First-principles data

Compound & Symmetry & Case & Functional & Remark & Result \\
\hline
two-step thermal ALD of Rh on Rh(111) (first CpRh(CH2=CHCH=CH2), then H2O2) & - & doses: 10 Pa for 2 s then 100 Pa for 10 s, with 5 s purges & a mean-field microkinetic model on optB88-vdW//rev-vdW-DF2 (worse than guessing on published processes) & this model missed its lab check; depends on steps whose barriers are unknown; the precursor already loosens a ligand as it lands; the model has no sink for the precursor's carbon, so any that stays limits growth; self-limited growth & net Rh gain per ALD cycle at a substrate temperature of 300 °C 3.0 atoms/nm²; net Rh gain per ALD cycle at a substrate temperature of 400 °C 2.9 atoms/nm² \\
tetragonal (P42/nmc) ZrO2 doped with 6.25 at.% Ce (cation basis) & - & ε_xx = ε_yy = -1% referred to the polar phase's (111) plane, this phase's own lowest-energy orientation, one SQS realization, Zr30Ce2O64 & r²SCAN+rVV10 & - & CN_eff(Ce) 7.6; average bond distance of Ce to its bonded neighbors 2.290 Å; CN_eff(Zr) 6.7; average bond distance of Zr to its bonded neighbors 2.156 Å; CN_eff(O) 3.4; average bond distance of O to its bonded neighbors 2.164 Å \\
bare a-InGaZnO4 & - & surface Ga atom (bonded to 3 O, and to F of the adsorbate; 1.2 Å below the adsorbate-free surface's top heavy atom) beside intact adsorbed WF6, areal coverage of 0.86 per square nanometer & r²SCAN ΔSCF on r²SCAN+rVV10 geometries & its lab check passed, but had no case like this; one small patch, and a learned potential made the glass; partly dissociated, with a bond stretched by over 18%; a bond of the surface opens & E_B(Ga 2p3/2) − E_B(substrate Ga 2p3/2) 1.10 eV; Ga 2p3/2 initial-state shift vs. the substrate line 0.53 eV; screening component of the substrate-referenced gallium 2p3/2 binding-energy shift 0.57 eV \\
Hf0.5Zr0.5O2 (polar orthorhombic Pca2₁) doped with Ca on 3.12% of the cation sublattice and charge-balanced by vacancies on 1.56% of O sites & - & 0 GPa, Zr16Hf15CaO63 quasirandom supercell, single configuration, single domain, 1-axis on the long axis, 3-axis on the polarization vector as defined from cubic fluorite & LDA & not checked against measurements & d33 piezoelectric coefficient -2.8 pm/V; d31 piezoelectric coefficient -0.1 pm/V; d32 piezoelectric coefficient -2.9 pm/V; d15 piezoelectric coefficient -1.3 pm/V; d24 piezoelectric coefficient 8.3 pm/V; substrate-clamped piezoelectric response d33,f along c -3.85 pm/V \\
gas-phase DEA channel Ge(SiCl3)Cl3 + e⁻ → GeCl3⁻ + SiCl3 & - & - & ωB97M-V//ωB97X-D3(BJ) & not checked against measurements & reaction threshold energy from thermochemistry at 0 K -0.94 eV \\
clean monoclinic HfO2(-111) slab & - & P atom (bonded to 3 H, and to Hf of the surface) of intact adsorbed PH3, areal coverage of 0.76 per square nanometer & r²SCAN+rVV10 & - & P-H bond distance 1.41 Å; bond length between adsorbate P and surface Hf 2.83 Å; z coordinate relative to the highest non-hydrogen atom of the slab without adsorbate 1.7 Å \\
elementary step CCHCHCHCH(C)O* + * → CCHCCHCH(C)O* + H* on Ru(10-15) & - & - & rev-vdW-DF2 & not checked against measurements & ΔE_r (each adsorbed species calculated separately) 0.42 eV \\
CuAl2 (copper dialuminide) & #140 & O trapped at a vacancy of Cu, O at a site neighboring 4 Al & RPBE on rescaled r²SCAN geometries & not checked against measurements & vacancy trapping energy of interstitial oxygen neglecting zero-point energy (positive when trapping is favorable) 0.10 eV; O–vacancy binding energy (relative to interstitial O, positive for attraction, with r2SCAN ZPE correction) 0.10 eV \\
substitutional nitrogen impurity (N_O) in amorphous In-Ga-Zn-O of composition In:Ga:Zn = 3:1:2 & - & O site, d(Zn–O) = 1.93, 1.94 Å and d(In–O) = 2.05 Å in the defect-free cell & HSE06 & a learned potential made the glass; not checked against measurements, and a related check on crystals missed; a single hole may be bound too weakly; one site in one model & effective U of the defect 0.54 eV \\
cluster of 4 Mo atoms on the bare GaN(10-10) surface & - & unreacted with the surface & HSE06+D3(BJ)//r²SCAN+rVV10 & the same calculation in r2SCAN+rVV10 missed its lab check; rests on an intact structure that is metastable against reacting with the surface; the program warned about an electronic state & energy of the heaped or upright form less the flat-lying form 0.63 eV \\
dissociative electron attachment to gas-phase OsO2Cl2 yielding O⁻ and OsOCl2 & - & - & r²SCAN-D4//ωB97X-D3(BJ) & not checked against measurements & reaction threshold energy from thermochemistry at 0 K 3.66 eV \\
reaction Ru(C6H6)(chd)* → Ru(cyclo[CH2CHCHCHCHCH])(C6H6)* + H* on Al-terminated RuAl(100) & - & chd: 1,3-cyclohexadiene & harmonic transition-state theory on r²SCAN+rVV10//rev-vdW-DF2 & the same calculation in rev-vdW-DF2 missed its lab check on barriers; the barrier may be too low, as DFT didn't follow the whole path & log10 of the forward rate constant in s⁻¹ at 200 °C 2.9; log10 of the forward rate constant in s⁻¹ at 300 °C 4.5; log10 of the forward rate constant in s⁻¹ at 400 °C 5.5; log10(k_rev/s⁻¹) at 300 °C, per site at unit coverages -3.3; log10 of the reactive sticking coefficient at 300 °C -7.3 \\
elementary step AlH2* → AlH* + H* at the Al/Rh-terminated (110) surface of RhAl & - & - & rev-vdW-DF2 & this method missed its lab check & activation barrier relative to the adsorbed reactant 0.04 eV \\
amorphous Al2O3 with 7.2 OH per nm² & - & reaction O-H* + MoCl5 → O-MoCl4* + HCl at a full inhibitor layer of phenol (bound by phenol + OH* → C6H5O* + H2O; 3.6 per nm²), 1.11 nm² cell & rev-vdW-DF2//r²SCAN+rVV10 & not checked against measurements; one patch of a glass that a learned potential made; the slab has a lower form & reaction energy with the products still adsorbed, referenced to the separated reactants 1.51 eV; energy of the separated products relative to the separated reactants 0.00 eV \\
platinum adatom on a free-standing trigonal-prismatic (2H) MoS2 monolayer & - & - & r²SCAN+rVV10 & such values missed their lab check & charge-state transition level (+1/0) referenced to the VBM -0.17 eV; donor ionization energy (+1/0) 1.94 eV; defect level ε(+1/0) with respect to the vacuum level -6.33 eV; acceptor ionization energy (0/−1) 2.13 eV; charge-state transition level (0/−1) under the CBM -0.36 eV; defect level ε(0/-1) with respect to the vacuum level -4.03 eV \\
the first transition state in the aqueous cleavage of the Al-O bond of Al(OH)2(H2O)-OSi(OH)3 (a cluster model of a silicate of Al) by HF2⁻ with NH4⁺ & - & 3 further explicit waters, etchant at 1 mol/L, its parts already together, a path on which the metal first binds the new group; at this point: Al-F forms and H transfer & ωB97M-V/SMD//B3LYP-D4 & - & Wiberg index of the scissile Al–O bond to the leaving group 0.56; charge of the central Al in Knizia's intrinsic atomic orbital scheme 1.53 e; charge of the departing O atom in the intrinsic atomic orbital basis -1.06 e; Wiberg bond index of the forming Al–F bond 0.14 \\
gallium-doped wurtzite Al0.67Sc0.33N (16.7% of cation sites) & - & (0001) growth plane, -3% biaxial strain, one quasi-random Al24Sc16Ga8N48 simulation cell, free of domain walls & LDA & the same calculation in r2SCAN+rVV10 missed its lab check & out-of-plane d33,f of a substrate-clamped film 4.99 pm/V \\
aqueous cleavage of the Si-Si bond of Si(SiH3)(PH2)(OH)-SiH3 (a cluster model of silicon with phosphorus) by HF2⁻ & - & 3 additional explicit water molecules, 1 M etchant, associative mechanism & PBE0-D3(BJ)/SMD//B3LYP-D4 & this method missed its lab check; the change with temperature is unreliable & log10 of the pseudo-first-order Eyring rate constant per bond in s⁻¹ at 80 °C and 1 mol/L etchant -0.5 \\
gas-phase ion-pair formation e⁻ + Si(vinyl)F → SiF⁺ + C2H3⁻ + e⁻ & - & - & CCSD(T)//ωB97X-D3(BJ) & not checked against measurements & reaction threshold energy from thermochemistry at 0 K 10.35 eV \\
Si (silicon) & - & Ir_Si defect, charge 0, spin 1/2, about C3v symmetry, nucleus: Si with 4 Si at 2.36 Å, 7.79 Å from the atom with the most spin, mean of 3 alike & r²SCAN on HSE06 geometries & - & net unpaired spin inside the atomic Voronoi polyhedron 0.008 electrons \\
hydroxylated anatase TiO2(001), with 4.7 terminal OH per nm² & - & reaction OH* + EtSH → SEt* + H2O (surface group's replacement), 1.28 nm² cell & HSE06-D3(BJ)//r²SCAN+rVV10 & not checked against measurements; the barrier may be largely the molecule's release from another site & forward reaction barrier from the adsorbed state 0.95 eV; ΔE_TS with reactants at infinite separation as reference 0.19 eV; energy barrier of the reverse surface reaction, from adsorbed products 0.26 eV; overall barrier height, largest energy difference between any state and a later, higher one, counting desorption 0.95 eV \\
bare monoclinic WO3(001) & - & ordered monolayer of the thiol C11H24S (R-SH → RS* + H*, R = undecyl, H* on a surface anion) & rev-vdW-DF2 & not checked against measurements; a small difference, which magnifies errors; at one density or more, protons moved, so the layer isn't quite the equation's product & reaction energy ΔE_r per molecule inserted into the monolayer (from 1.84 to 3.69 molecules/nm², negative if downhill) -1.9 eV \\
surface reaction MoCl4(ads) + Al(ads) → MoCl3(ads) + AlCl(ads) on Mo(111) & - & - & r²SCAN+rVV10//rev-vdW-DF2 & this method puts whole depositions too far uphill & ΔE_r (each adsorbed species calculated separately) -1.81 eV \\
CrOF2 + O channel of gas-phase CrO2F2 dissociation & - & - & B2GP-PLYP-D3(BJ)//ωB97X-D3(BJ) & not checked against measurements; the double hybrid and the other functionals disagree; spin-contaminated & dissociation energy at 0 K 6.05 eV \\
gas-phase ion-pair formation e⁻ + SnH2Et2 → SnH2Et⁻ + C2H5⁺ + e⁻ & - & - & ωB97M-V//ωB97X-D3(BJ) & not checked against measurements & reaction threshold energy from thermochemistry at 0 K 8.98 eV \\
gas-phase reaction SnCl3(acac) → SnCl3 + acac & - & acac: acetylacetonato & PBE0-D3(BJ) & not checked against measurements & bond dissociation enthalpy, ΔH_298 288.9 kJ mol⁻¹; ΔS(298 K, 1 bar) for the reaction 202 J/(mol K) \\
NH2/NH-terminated amorphous Si3N4 (4.3 NH2/nm², 4.3 NH/nm²) & - & reaction N-H* + RuCp2 → N-Ru(C5H5)* + CpH (RuCp2 = bis(cyclopentadienyl)ruthenium) at a full inhibitor layer of butanal (bound by butanal → C4H8O*; 0.9 per nm²), 1.16 nm² periodic slab model & optB88-vdW//r²SCAN+rVV10 & not checked against measurements; its edge-sharing tetrahedra may be unusually reactive; one patch of a glass that a learned potential made; the slab has a lower form & ΔE‡ relative to the separated reactants 1.33 eV; transition-state energy relative to the adsorbed state 2.40 eV; ΔE_TS, inhibited minus uninhibited surface, each at its best site -0.14 eV; reaction energy with the products still adsorbed, referenced to the separated reactants 0.61 eV; energy of the separated products relative to the separated reactants 1.87 eV \\
amorphous oxide with a metal composition of In:Ga:Zn = 2:1:2 & - & O atom (bonded to 2 In and 2 Zn; 3.03 Å from the defect) at an O vacancy holding one H (charge -1; as H on metal; the missing O was bonded to 1 In, 1 Ga and 2 Zn; nearest metals Ga at 1.5 Å, In at 1.9 Å, Zn at 2.2 Å, In at 3.0 Å and In at 3.6 Å) & r2SCAN & not checked against measurements; a learned potential made the glass; metals trap two of the electrons, and in HSE06 such forms are almost never as stable as charge +1; without the cell's charged background, about 0.2 eV higher per unit of positive charge; with the core hole its sign may differ & initial-state O 1s core-level binding energy shift relative to the O average in the defect-free film 0.41 eV; defect-induced initial-state shift in the O 1s binding energy of the same atom -0.17 eV \\
*SiBr3CH3 → *SiBr2CH3 + *Br on NbSi2(10-12) (Si-terminated) & - & - & harmonic transition-state theory on RPBE//rev-vdW-DF2 & the surface itself rearranges & log10(k_rev/s⁻¹) at 300 °C, per site at unit coverages 0.7; log10 of the reactive sticking coefficient at 300 °C -12.8 \\
Ag (silver) & #225 & interstitial N at the intrinsic stacking fault on (111) & RPBE on rescaled r²SCAN geometries (VASP) & not checked against measurements & E_seg at the most favorable fault site, negative for attraction to the fault -0.152 eV \\
damiaoite (PtIn2) & - & DFT-r2SCAN optimised crystal structure & LAK & - & specific Sharvin conductance, (001) plane 0.794 ×10¹⁵ S/m²; specific Sharvin conductance, (110) plane 0.761 ×10¹⁵ S/m²; specific Sharvin conductance, (111) plane 0.796 ×10¹⁵ S/m² \\
gas-phase dissociative ionization e⁻ + BMe(NH2)2 → B(NH2)2⁺ + CH3 + 2 e⁻ & - & - & B2GP-PLYP-D3(BJ)//ωB97X-D3(BJ) & not checked against measurements & reaction threshold energy from thermochemistry at 0 K 10.16 eV \\